Simulation summary

crystal & space group & system & theory & remark & result \\
\hline
CaPt$_{2}$AlGe & No. 129 & (100) facet, 6.1 Å thick film & r2SCAN & - & E$_{vac}$ − E$_{F}$ 3.98 eV \\
Au$_{3}$Ag$_{4}$ & - & (001) slab, ~12 Å thick, outermost Ag replaced by Hg & PBEsol & - & E$_{vac}$ − E$_{F}$ 4.54 eV \\
ScPdP & No. 62 & (001) facet, 11.2 Å thick film & MACE-MPA-0 (machine-learned potential) & - & surface energy 1.63 J m-2 \\
Ti$_{3}$Ta$_{2}$Al$_{2}$C$_{3}$ & No. 160 & neutral carbon vacancy (site 3 of 3), supercell size: 40 atoms, reference: pure elements & PET-MAD-S 1.6 (machine-learned potential) & - & ΔE$_{f}$ 3.30 eV \\
Ra2CuPoO6 & Fm-3m & neutral Cu vacancy, 40-atom cell & PBEsol & - & near-Fermi-level density of states (DOS, window half-width ≈ 0.4 eV) 0.511 states/eV per atom \\
L12 Fe$_{3}$Ge & - & germanium-site zinc, site fraction 1/8 & PBEsol+DMFT & - & highest long-lived on-site d-electron moment in the paramagnetic (PM) phase 1.580 Bohr magnetons; largest unscreened (instantaneous) d-shell local moment 2.211 Bohr magnetons \\
GaAl4P2Sb3 & Cm & (010) surface, 4.2 Å film & HSE03 & - & electron affinity (EA) 3.57 eV \\
Pb$_{3}$Sn$_{2}$S$_{4}$Se & No. 107 & (110) facet, 11.7 Å thick film & HISS & - & calculated minimum direct band gap 1.274 eV \\
D019 MoCo$_{3}$ & - & cobalt-site tungsten, site fraction 1/18 & HSE06 & - & near-Fermi-level density of states (DOS, window half-width ≈ 0.4 eV) 0.530 states/eV per atom; spin polarisation of the electronic states near the Fermi level 6.85 %; net spin magnetisation per cell 29.66 Bohr magnetons; largest atomic spin magnetic moment 1.936 Bohr magnetons \\
Li$_{2}$Ga$_{22}$Ge$_{3}$ & No. 1 & pair in the close arrangement & r2SCAN & doubtful & near-Fermi-level density of states (DOS, window half-width ≈ 0.4 eV) 0.310 states/eV per atom \\
sulphotsumoite (Bi$_{3}$Te$_{2}$S) & - & tellurium-site chlorine (6-fold site), site fraction 1/12 & HSE06+D3(BJ) & doubtful & net spin magnetisation per cell 0.500 Bohr magnetons; largest atomic spin magnetic moment 0.024 Bohr magnetons \\
Sc$_{3}$Se & No. 63 & - & SevenNet-l3i5 (machine-learned potential) & - & formation enthalpy -0.80 eV atom⁻¹ \\
SnSb2Te4 & R-3m & Lu substituting for Sb, 1 in 8 & HSE06 & - & calculated largest gap near E$_{F}$ 0.872 eV; calculated HOMO-LUMO energy gap ΔE$_{HL}$ 0.872 eV \\
Hf2Pt2Se3Te5 & Cm & Sb substituting for Te (site 4 of 5), 10% Sb & HSE12s & - & near-Fermi-level density of states (DOS, window half-width ≈ 0.4 eV) 0.153 states/eV per atom \\
Pd$_{2}$AuSe$_{3}$ & No. 164 & - & rev-vdW-DF2 & - & near-Fermi-level density of states (DOS, window half-width ≈ 0.4 eV) 0.366 states/eV per atom \\
Zr2NbIn & - & (110) film, about 12 Å thick, with Pb for the outermost In & HSE06 & - & E$_{vac}$ − E$_{F}$ 4.32 eV \\